Within DFT-PBEsol, La2Bi2O4SeS (Pm) is found to have a mean electron mass of 0.88 m_e.
Within TASK, Tl3SbSe3 (R3m) is found to have a mean electron mass of 0.36 m_e.
Tl2MgF4 (I4/mmm) was studied in DFT-PBEsol, where its mean electron mass equals 0.41 m_e.
Within WC, Sr3STe2 (P-3m1) is found to have a mean electron mass of 0.37 m_e.
Within DFT (r2SCAN), Mg2PbGeP2As2 (C2) (remark: doubtful) is found to have a mean electron mass of 0.11 m_e.
CdAl2Te4 (P-42m) was studied in HLE16, where its mean electron mass equals 0.24 m_e.
Within MS1, BaPtTeO6 (P312) is found to have a mean electron mass of 1.24 m_e.
KNa2P (Fm-3m) was studied in DFT-PBEsol, where its mean electron mass equals 0.12 m_e.